Simulation summary

When the (101) surface plane of Ag2HgGeSe4 (space group I-42m) (top layer half a layer of Hg, then Se) is calculated with r²SCAN+rVV10, the mean surface excess energy per unit area is 0.37 J/m^2 and the average isotropic surface stress (positive = tensile) is 0.0 N/m.

When the (01-11) surface plane of Ba3CaRu2O9 (space group P-3m1) (top layer CaRu2O6, then O and, on the other side, top layer O, then Ba3O) is calculated with r2SCAN, the mean surface excess energy per unit area is 1.13 J/m^2, the filled surface-state position with respect to the VB maximum is 0.51 eV and the average isotropic surface stress (positive = tensile) is 1.7 N/m.

When the (10-10) surface plane of TaMnGe (space group P-62m) (top layer half a layer of Mn, then Ge and, on the other side, top layer half a layer of Mn, then TaMnGe) is calculated with r2SCAN, the mean surface excess energy per unit area is 2.14 J/m^2 and the average isotropic surface stress (positive = tensile) is 1.9 N/m.

We ran r2SCAN on the (10-2) surface plane of Ca4Ta2O9 (space group P2_1/c) (top layer 2 O, then O and, on the other side, top layer CaO, then Ca2O) and found that its mean surface excess energy per unit area is 1.26 J/m^2, its filled surface-state position with respect to the VB maximum is 0.69 eV and its average isotropic surface stress (positive = tensile) is 0.6 N/m.